PtAuBi6 [R-3]
functional: r2SCAN+rVV10
imaginary part of the interband dielectric function at 0.5 eV: 145
imaginary part of the interband dielectric function at 0.75 eV: 106
imaginary part of the interband dielectric function at 1 eV: 66
imaginary part of the interband dielectric function at 1.25 eV: 51
imaginary part of the interband dielectric function at 1.5 eV: 35
imaginary part of the interband dielectric function at 2 eV: 22

Fe7Sn8 [P2/m]
functional: r²SCAN
Fe–Sn nearest-neighbor distance: 2.61 Å